DFT results

* GeSe (amorphous), reaction Ge-Ge + CH3OH → Ge-OCH3 + H-Ge of one molecule with one Ge-Ge bond, cleaving one typical 2.47 Å bond, attacked Ge center with 2 Se and 2 Ge ligands, leaving Ge with 2 Se and 2 Ge, angles to the bond at the leaving atom 91°, 102° and 151°: PBE0-D3(BJ) on r2SCAN+rVV10 geometries (remark: the same calculation in r2SCAN+rVV10 missed its lab check on reaction energies; a learned potential made the glass; other bonds change too) energy of reaction from the separated gas molecule and glass, negative when energetically favored 1.61 eV
* decomposition of Si<sub>3</sub>H<sub>8</sub>* to SiH<sub>3</sub>SiH<sub>2</sub>SiH<sub>2</sub>* + H* over silicon-terminated Mo<sub>3</sub>Si(110) with preadsorbed fluorine (14.8 atoms/nm²), in-plane cell area 1.35 nm²: rev-vdW-DF2 (remark: not checked against measurements; the surface itself rearranges; the layer rearranges into a lower form than its reference; it may split as it lands; the layer has a lower arrangement that the search missed; may include a further rebuilding of the surface) reaction energy E<sub>rxn</sub>, non-interacting separate adsorbates -0.39 eV
* the reaction SiH2Cl2* → SiH2Cl* + Cl* on Si-terminated MnP-type RhSi(011) (axes b < a < c) precovered with 12.6 Si per nm², 1.58 nm² cell: RPBE//rev-vdW-DF2 (remark: not checked against measurements; the surface itself rearranges; the search may have missed a lower arrangement of the layer) reaction energy E<sub>rxn</sub>, non-interacting separate adsorbates -0.76 eV
* reaction Cu(P(CH3)3)(acac)* → Cu(P(CH3)3)* + acac* on Al/Cu-terminated θ-CuAl2(101), acac: acetylacetonate: r2SCAN+rVV10//rev-vdW-DF2 (remark: this method puts whole depositions too far uphill) reaction energy E<sub>rxn</sub>, non-interacting separate adsorbates -1.24 eV
* reaction Mo(PF3)* → Mo* + PF3* on Si-terminated hexagonal MoSi2(10-11): optB88-vdW//rev-vdW-DF2 (remark: this method puts whole depositions too far uphill) reaction energy E<sub>rxn</sub>, non-interacting separate adsorbates 0.17 eV
* the reaction NH3* + Br* → NH2* + HBr* on Al-terminated D023-ZrAl3(110): rev-vdW-DF2 (remark: not checked against measurements) reaction energy E<sub>rxn</sub>, non-interacting separate adsorbates 1.03 eV
* cyclo[C(CHCH<sub>3</sub>)CH(O)CHCHCH]* + O* → cyclo[C(CHCH<sub>2</sub>)CH(O)CHCHCH]* + OH* on Rh(100): RPBE//rev-vdW-DF2 (remark: not checked against measurements) reaction energy E<sub>rxn</sub>, non-interacting separate adsorbates -0.33 eV
* amorphous Nb2O5, reaction Nb-O + HF → Nb-F + H-O of one molecule with one Nb-O bond, at one 3.99 Å bond picked for a low transition state, with the attacked Nb bonded to 6 O, and the leaving O to 2 Nb at angles of 55° and 167° to the bond: PBE0-D3(BJ) on r2SCAN+rVV10 geometries (remark: the same calculation in r2SCAN+rVV10 missed its lab check on reaction energies; a learned potential made the glass; other bonds change too; the search is unsure in glasses with a metal; the molecule falls apart with no barrier; the attacked bond doesn't fully break; counted from a lower form of the glass) energy of reaction from the separated gas molecule and glass, negative when energetically favored -1.35 eV
* the reaction AlCpI* → Al(Cp)* + I* on Al-terminated NiAl(100): RPBE//rev-vdW-DF2 (remark: this method puts whole depositions too far uphill; an adsorbate's ring lies on the surface, and has nearly left its metal) reaction energy E<sub>rxn</sub>, non-interacting separate adsorbates -0.32 eV
* the reaction IrO(cod)* → Ir(cod)* + O* on Ir(100), cod: 1,5-cyclooctadiene: rev-vdW-DF2 (remark: this method puts whole depositions too far uphill) reaction energy E<sub>rxn</sub>, non-interacting separate adsorbates -0.42 eV
* amorphous HfAl2O5, reaction Hf-O + H2 → Hf-H + H-O of one molecule with one Hf-O bond, at one 2.07 Å bond picked for a low product, with the attacked Hf bonded to 7 O, and the leaving O to 2 Al and 1 Hf at angles of 103° and 104° to the bond: PBE0-D3(BJ) on r2SCAN+rVV10 geometries (remark: the same calculation in r2SCAN+rVV10 missed its lab check on reaction energies; a learned potential made the glass; other bonds change too; the search is unsure in glasses with a metal; the attacked bond doesn't fully break) energy of reaction from the separated gas molecule and glass, negative when energetically favored 0.25 eV
* HCHO* → HCO* + H* on the Al-terminated Ni<sub>2</sub>Al<sub>3</sub>(10-11) surface: rev-vdW-DF2 (remark: not checked against measurements) reaction energy E<sub>rxn</sub>, non-interacting separate adsorbates -0.25 eV